DFT results

crystal; space group; functional; remark; electron effective mass [m_e]
La4O4TeS; No. 65; DFT-r2SCAN; doubtful; 0.76
GaInZnS4; No. 82; DFT-r2SCAN; -; 0.23